gas-phase reaction AgCl(NCMe) → AgCl + MeCN, NCMe: acetonitrile by PBE0-D3(BJ) → reactant Ag-N distance to the leaving group 2.071 angstrom, Wiberg-Mayer bond order to the leaving group (total) 0.30, relaxed force constant of the breaking bond 120 N/m, Bader charge of the leaving ligand in the reactant 0.08 e, D_e to unrelaxed fragments 120 kJ mol⁻¹